Computed values

compound  space group  functional  remark  result
CaHBr2  C2/m, no. 12  r2SCAN+rVV10  -  computed smallest valence-to-conduction band separation at the same k-point 5.40 eV
Sm2Pd2Cd  P4/mbm  DFT-r2SCAN  -  EFG tensor eigenvalue Vzz for Pd 9.64 ×10²¹ V/m²; ηQ(Pd) 0.49; abs(CQ) for Pd 154 MHz; highest Pd NQR frequency 44.2 MHz; EFG tensor eigenvalue Vzz for Cd 5.98 ×10²¹ V/m²; ηQ(Cd) 0.00
Ni2Fe3P6TeO24  R3, no. 146  r2SCAN+U  -  average electron effective mass 2.20 m_0
Ta-Ru-Pt compound Ta3Ru2Pt  Cmmm, no. 65  DFT-r2SCAN  -  Re εr at 633 nm wavelength 7.4; imaginary part of the dielectric function at 633 nm 24
LaPt2As2  P4/nmm  DFT-r2SCAN  -  closest Pt–As contact distance 2.48 Å; closest La–Pt contact distance 3.31 Å
La-Pd-In compound La2PdIn8  P4/mmm, no. 123  DFT-r2SCAN  -  elastic shear modulus 32.0 GPa; Young's modulus E 81.7 GPa; Poisson's ratio σ 0.28; D_calc 7.70 g/cm³; bulk modulus 61.4 GPa; AU 0.03
ZrZnSb2  Amm2  DFT-r2SCAN  elastically unstable  elastic tensor component C11 125 GPa; elastic tensor component C12 72.3 GPa; elastic tensor component C13 55.1 GPa; elastic tensor component C22 145 GPa; elastic tensor component C23 34.6 GPa; elastic tensor component C33 128 GPa
Ca3Ni6Sn5  Immm  DFT-r2SCAN  -  reflectance at 450 nm 43 %; reflectance at 550 nm 49 %; reflectance at 633 nm 53 %; reflectance at 650 nm 53 %
yttrium silver zinc fluoride YAgZnF6  P-31c, no. 163  DFT-r2SCAN  -  B0 48 GPa
C11H10N2O2S2  P-1, no. 2  r2SCAN+rVV10  -  linear pressure coefficient of Eg -204 meV/GPa; computed ∂Eg/∂(ln V) 2.65 eV; computed logarithmic volume derivative of the minimum direct bandgap 1.74 eV; bulk modulus 13.0 GPa
lanthanum gallium nitride LaGaN  Cmcm, no. 63  DFT-r2SCAN  -  abs(CQ) for Ga 43.0 MHz; highest Ga NQR frequency 21.6 MHz; EFG tensor eigenvalue Vzz for N 2.10 ×10²¹ V/m²; ηQ(N) 0.16; abs(CQ) for N 1.04 MHz; highest N NQR frequency 0.820 MHz
strontium plutonate  Pnma, no. 62  r2SCAN+U  -  total magnetic moment per atom 0.80 μB per atom
sodium aluminum vanadium oxide Na3AlV2O8  P-3m1, no. 164  DFT-r2SCAN  -  ⟨V_Bader⟩(Na) 8.6 Å^3; ⟨V_Bader⟩(Al) 3.2 Å^3; ⟨V_Bader⟩(V) 7.3 Å^3; ⟨V_Bader⟩(O) 15.6 Å^3
Sr3GeH2  Cmcm, no. 63  DFT-HSE06  -  computed electronic band gap 0.77 eV
magnesium hafnium indium carbide MgHf4InC2  P-6m2, no. 187  DFT-r2SCAN  -  resistivity–mean free path product along the worst axis 70.6 ×10⁻¹⁶ Ω m²
Sc-Rh-Ag compound Sc5Rh4Ag  P4/mmm, no. 123  DFT-r2SCAN  -  C_abs/V of a small sphere in water (400–700 nm) 24 μm²/μm³; C_abs/V of a small sphere in water (700–1350 nm) 5.8 μm²/μm³
Y-Pd-Au compound YPd4Au7  P-1, no. 2  DFT-r2SCAN  -  density of states at the Fermi energy 0.32 per eV per atom
ScPSe3S  P-1, no. 2  r2SCAN+rVV10 shifted to the HSE06 gap  -  computed E_onset − Eg 0.18 eV; photon energy at which the direct absorption coefficient reaches 10 μm⁻¹ 3.09 eV; direct-transition absorption coefficient α(589 nm) 0.036 per μm; ideal solar cell efficiency for a 0.5 μm thick absorber with direct absorption only 15.9 %
scandium silver sulfide Sc2AgS  Cmcm, no. 63  DFT-r2SCAN  -  B0 94 GPa
Ag3S2Br2  C2/m, no. 12  DFT-r2SCAN  -  reflectance at 450 nm 17 %; reflectance at 550 nm 11 %; reflectance at 633 nm 12 %; reflectance at 650 nm 13 %
Bi2SbAs  R-3m  r2SCAN+rVV10  -  ⟨V_Bader⟩(Bi) 28.1 Å^3; ⟨V_Bader⟩(Sb) 32.5 Å^3; ⟨V_Bader⟩(As) 27.2 Å^3
strontium platinum copper silicide Sr2Pt3CuSi4  P-4m2, no. 115  DFT-r2SCAN  -  reflectance at 450 nm 45 %; reflectance at 550 nm 60 %; reflectance at 633 nm 65 %; reflectance at 650 nm 66 %
TlFe(CO3)2  R-3, no. 148  r2SCAN+U  -  computed smallest valence-to-conduction band separation at the same k-point 2.39 eV; computed energy gap including spin-orbit interaction 2.32 eV
cesium potassium manganese chloride CsKMnCl4  P2_1/m, no. 11  r2SCAN+U+rVV10  -  separation of the two highest valence bands in the VBM spin channel 0.15 eV